Simulation summary

Calculations on Hg₃BeSe₄ (space group I4̄2m, no. 121) with HSE06 yield a formation energy per atom of -0.45 eV/atom.
Calculations on Sn₂Te₅ (space group C2/m, no. 12) with r²SCAN yield a formation energy per atom of -0.11 eV/atom.